Computed values

Formula & System & Method & Remark & Fermi-referenced Mo 3d5/2 XPS binding energy calibrated to a single measured peak [eV] & Mo 3d5/2 CLS relative to the substrate component [eV] \\
\hline
Mo(110) surface with a 1/2 ML (2×1) oxygen overlayer in threefold sites & surface Mo atom (bonded to O and 10 Mo, and to F of the adsorbate; 1.1 Å below the adsorbate-free surface's top heavy atom; one of 4 alike) beside reacted XeF2 (split into Xe (with no bond to the surface) and 2 × F (on Mo)), areal coverage of 0.89 per square nanometer & RPBE ΔSCF on r2SCAN+rVV10 geometries & its lab check passed, but had no case like this; other products may be lower & 228.07 & 0.17 \\